crystal & theory & energy of the sextet relative to the quartet [kJ/mol] \\
\hline
gaseous CoOCl2 & PBE0-D3(BJ)//ωB97X-D3(BJ) & 21.6 \\